## Cd-substituted AlSb (F-43m, 1.56% Cd occupancy on the Al site, 2.7×10²⁰ cm⁻³), non-SOC calculation, ordered array of charge-neutral dopants, undoped r2SCAN+rVV10 cell parameters
TASK on r²SCAN geometries results
remark: not checked against measurements
shift on doping of the lowest level into which the valence band edge splits: -0.315 eV
spectral weight of the lowest level into which the valence band edge splits: 13 %
shift on doping of the second-lowest level into which the valence band edge splits: 0.087 eV
spectral weight of the second-lowest level into which the valence band edge splits: 86 %

## clean NiAl(110) surface, recoil ejection of Ni from the surface, surface-normal outward recoil, Er = 6.227 eV, Ni with 4 Ni-Ni / 6 Ni-Al bonds to the surface, 0.17 Å below the topmost atom, lateral cell 0.92 nm², 0 K, one trajectory
r²SCAN molecular dynamics results
greatest force pulling the Ni back: 2.31 eV/Å
rise of the Ni at the greatest force: 2.10 Å
angle of its flight from the normal (as the Ni comes clear): 2 degrees
kinetic energy of its lateral motion (as the Ni comes clear): 0.00 eV
kinetic energy of the slab (as the Ni comes clear): 0.21 eV
largest displacement in the slab (as the Ni comes clear): 0.17 Å

## transition state of the gas-phase silylation Ir(hfac)(CO)2 + SiH4 → Ir(SiH3)(CO)2 + Hhfac, singlet path, step 2 of 2; Hhfac: hexafluoroacetylacetone (enol), hfac: hexafluoroacetylacetonate
ωB97X-D3(BJ) results
Ir-O distance (bond that the reaction breaks): 2.05 Å
Ir-O Mayer bond order (bond that the reaction breaks): 0.45
H-Si distance (bond that the reaction breaks): 2.75 Å
H-Si Mayer bond order (bond that the reaction breaks): 0.04
Ir-Si distance (bond that the reaction forms): 2.40 Å
Ir-Si Mayer bond order (bond that the reaction forms): 0.85

## additional F atom in a-Ta50N32O18, in one cell, at the highest saddle of the easiest endless path, with nearby atoms O 2.14, Ta 2.20, O 2.33, O 2.34, Ta 2.35, Ta 2.41 Å away, without zero-point energy
PBEsol on rescaled r²SCAN geometries results
remark: not checked against measurements; a cell of the glass isn't fully settled; the settled glass's own saddles weren't calculated, which makes the barrier unsure; for H in metallic glasses such barriers are mostly above the measured ones; a learned potential made the glass
activation energy of permeation (per atom, from F2 gas): -0.53 eV

## amorphous SiO2 with 1.4 free OH per nm², one impact of a neutral 25 eV Ne atom, incident along the normal, on a line that passes 0.34 Å from O 0.6 Å below the top and 1.46 Å from Si 1.2 Å below the top, slab at 0 K
r²SCAN molecular dynamics results
remark: not checked against measurements; one trajectory, not a mean; a learned potential made the glass
number of the slab's bonds left broken (between the atoms that remain, after relaxing): 2
number of new bonds in the slab (between the atoms that remain, after relaxing): 1

## Al(CH3)2Cp adsorbed on Al/Cu-terminated θ-CuAl2(101)
optB88-vdW//rev-vdW-DF2 results
remark: the same calculation in rev-vdW-DF2 missed its lab check on binding energies
harmonic free energy of adsorption at 10 Pa (200 °C): 0.06 eV
harmonic free energy of adsorption at 10 Pa (300 °C): 0.33 eV
harmonic free energy of adsorption at 10 Pa (400 °C): 0.61 eV

## In2O3 in the amorphous state, O atom (neighbours In at 2.07 Å (which has 5 O), In at 2.12 Å (6 O), In at 2.15 Å (6 O); 2.21 Å from the defect) at an O vacancy (charge +2; the missing O was bonded to 3 In; nearest metals In at 2.0 Å, In at 2.1 Å, In at 2.2 Å, In at 3.4 Å and In at 3.6 Å)
DFT-r2SCAN results
remark: not checked against measurements; a learned potential made the glass; without the cell's charged background, about 0.2 eV higher per unit of positive charge; with the core hole its sign may differ
initial-state O 1s binding-energy shift (relative to its element's mean in the defect-free film): 0.29 eV
initial-state O 1s binding-energy shift (relative to the same atom without the defect): 0.46 eV

## 2H-MoSe2:Si (P63/mmc, [Si] = 6.7×10²⁰ cm⁻³, 2.08% of Se sites), charge-neutral periodic doped supercell of the layered bulk, at the pristine r2SCAN+rVV10 lattice parameters
r²SCAN+rVV10 results
remark: not checked against measurements
mean linear lattice strain if the cell were freed: 0.017 %
lattice strain along c if the cell were freed: -0.483 %
lattice strain perpendicular to c if the cell were freed: 0.268 %
linear lattice strain per dopant density: 0.26 Å³
theoretical change in the band gap from the dopants' lattice strain alone: -0.029 eV

## zinc-blende InP (No. 216), vacancy–Si complex (V_In–Si_In), charge -1, spin 1/2, about C1 symmetry, nucleus: Si with 4 P at 2.24 to 2.33 Å, part of the defect, 4.98 Å from the atom with the most spin
DD-PBE0 on HSE06 geometries results
remark: the isotropic part lacks core polarization
isotropic ²⁹Si hyperfine coupling a: 0.64 MHz
axial ²⁹Si hyperfine coupling b (A∥ = a + 2b): -0.11 MHz

## initially bare Rh(100), after adsorbing 13.9 Cl per nm², removal of one surface atom as RhCl(g), 1.15 nm² cell
RPBE//r²SCAN+rVV10 results
remark: not checked against measurements; a rebuilt layer, which a real surface needn't reach; an upper bound; r2SCAN+rVV10's magnetism here may be an artefact
removal energy (at the easiest site found, with any ligands taken from the surface): 3.31 eV

## anatase TiO2(001) hydroxylated to 4.7 terminal OH groups/nm², C atom (in C4H8O; bonded to 3 H and C) of reacted butanal (turned into C4H9O2 (with OH from the slab, on Ti)), adsorbate coverage of 0.78 per nm²
r²SCAN on r²SCAN+rVV10 geometries results
remark: the real surface's full reconstruction is left out; other products may be lower
Bader charge of C (ground state): 0.02 e
Bader charge of C (with the core hole, counting its charge): -1.10 e
adsorbate's gain of Bader electrons with the core hole (which overstates the charge transfer): 0.10

## amorphous multicomponent oxide with In, Ga and Zn cations in a mole ratio of 1:3:6, Zn atom (bonded to 4 O; 3.50 Å from the defect) at an O vacancy holding one H (charge -1; as H on metal; the missing O was bonded to 1 Ga and 3 Zn; nearest metals Zn at 1.5 Å, Ga at 1.7 Å, Zn at 2.0 Å, Zn at 2.3 Å and Ga at 3.4 Å)
LAK on r²SCAN geometries results
remark: such values missed their lab check; a learned potential made the glass; metals trap two of the electrons, and in HSE06 such forms are almost never as stable as charge +1
quadrupole coupling C_Q of ⁶⁷Zn: 31.2 MHz